crystal & system & functional & remark & O K-edge absorption onset at a cross section of 0.25 Mb [eV] & center of mass of the O K-edge XAS spectrum between 528 and 548 eV [eV] & O K-edge XANES peak energy (peak 1 of 2) [eV] & E$_{peak}$ (O K-edge XAS, 2nd of 2 peaks) [eV] \\
\hline
InGaZnO$_{4}$ quenched into the amorphous state at 3 K ps⁻¹ & O atom (neighbours Ga at 1.85 Å (which has 4 O), In at 2.06 Å (5 O), In at 2.26 Å (5 O); 3.21 Å from the defect) at an O vacancy (charge 0; the missing O was bonded to 3 In and 1 Zn; nearest metals Zn at 1.7 Å, In at 1.8 Å, In at 2.6 Å, In at 3.1 Å and In at 3.3 Å), 1 eV broadening, energy scale calibrated to ZnO's measured peak & r²SCAN with a full core hole & such values missed their lab check; a learned potential made the glass & 531.22 & 538.26 & 533.6 & 536.9 \\